Computed values

compound, case, functional, remark, hole capture barrier from Marcus theory (initial charge state 0) [eV]
4H-carborundum, "nitrogen–nitrogen complex (N_{C}–Nᵢ), C site with quasi-cubic stacking, spin magnetic moments of 1 μB in the +1 charge state and 0 μB in the 0 charge state, with the 0 state in a metastable atomic configuration", DFT-HSE06, "it has rearranged away from the named sites; the carrier changes its orbital on the way; such barriers missed their lab check, and real ones can be far lower", 0.05